calcium magnesium hafnium oxide (CaMgHf2O6) [Pmc2_1]
functional: r²SCAN
compression modulus: 170 GPa